PBE gives zinc-blende HgSe [F-43m] (+1.2% biaxial strain in the (111) plane) a lowest zone-center optical phonon frequency (negative if imaginary) of 104.7 cm-1.
MACE-MPA-0 (machine-learned potential) gives W2MoGe2Si4 [Cm] (remark: without LO-TO splitting) a highest-frequency Γ mode without LO–TO splitting of 375 cm-1.
MACE-MPA-0 (machine-learned potential) predicts that CIn₂O [R-3m] has an average volume per atom of 14.1 Å^3/atom.
PBEsol gives ordered Mg₀.₅Zn₀.₅SnO₃ [R3] an average electron effective mass of 0.22 mₑ.